orthorhombic Ga2NiFeZr2 [Pmn21, no. 31] by PBE -> formation energy from the elements -0.51 eV per atom
Na3As-type Li3P by LAK -> formation energy from the elements -0.77 eV per atom
rhombohedral Mo2Rb3Br9 [R3m, no. 160] by r2SCAN+U+rVV10 -> formation energy from the elements -1.40 eV per atom
orthorhombic Fe2PbF6 [Fddd, no. 70] by PBE+U -> formation energy from the elements -2.60 eV per atom
orthorhombic Fe2Se3 [Imm2, no. 44] by r2SCAN -> formation energy from the elements -0.31 eV per atom
orthorhombic Tm2S3 [Fddd, no. 70] by HSE06 -> formation energy from the elements -2.31 eV per atom
MoOTe [P4/nmm] by r2SCAN+rVV10 -> formation energy from the elements -0.86 eV per atom
Mn3Fe2Se6 [Pmm2] by r2SCAN -> formation energy from the elements -0.64 eV per atom
monoclinic CrFeSiO5 [C2/c, no. 15] by PBE+U -> formation energy from the elements -2.39 eV per atom
monoclinic CrCsF3 [C2/c, no. 15] by r2SCAN+U -> formation energy from the elements -2.82 eV per atom
orthorhombic In2PS [Amm2, no. 38] by r2SCAN -> formation energy from the elements -0.51 eV per atom
triclinic TaXeF7 [P1, no. 1] by r2SCAN+D4 -> formation energy from the elements -2.53 eV per atom
cotunnite-type SrCl2 by PBE -> formation energy from the elements -2.52 eV per atom [observed: SrCl2 (Fm-3m): formation enthalpy = -829 kJ/mol (298 K)]
rhombohedral ScNaS2 [R-3m, no. 166] by r2SCAN+rVV10 -> formation energy from the elements -2.03 eV per atom
double perovskite WCrCa2O6 by r2SCAN -> formation energy from the elements -2.80 eV per atom
dolomite-type BaTiB2O6 by HSE06 -> formation energy from the elements -2.94 eV per atom